cubic NiGa [No. 198]; GGA-PBEsol; fully quasi-harmonic average linear thermal expansivity at 300 K using the PBEsol functional 13.5 ppm/K; PBEsol percentage of the other modes' thermal expansion cancelled at 300 K by phonons that stiffen on expansion 0.0 %; B(0 K)·[α_V(300 K)/3]² calculated with PBEsol 25.7 J/(m³ K²); vs lab value: NiGa (Pm-3m): linear thermal expansion coefficient = 15.7 10⁻⁶/K (293 K, provisional recommended values)